Crystal	Case	Method	Remark	Result
hydroxylated monoclinic HfO2(001), with 7.6 bridging OH per nm²	reaction O-H* + O-AlMe2* → (O)2AlMe* + CH4 (later ligand exchange; following O-H* + AlMe3 → O-AlMe2* + CH4; the grafted Al is bonded to two O and one OH of the surface), 1.06 nm² supercell	RPBE//r2SCAN+rVV10	not checked against measurements; other bonds change too	reaction energy ΔE with the products at infinite separation -1.63 eV; reaction energy to the adsorbed products, before desorption -1.45 eV; energy cost of releasing the product molecule from the surface into the gas phase -0.18 eV
amorphous SiO2 with 4.1 OH per nm²	band of the bend of OH bonded to Si (mixed with the motion of the slab's own bonds; the lower in wavenumber of 2 such; one mode per cell) at the reacting site before the step O-H* + Si2Cl6 → O-Si(SiCl3)Cl2* + HCl (SiCl3 = trichlorosilyl), 1.5 nm² cell	rev-vdW-DF2	not checked against measurements; one small patch, and a learned potential made the glass; less sure, as it couples to atoms that were held	surface-normal component of the infrared intensity per cell 20 km/mol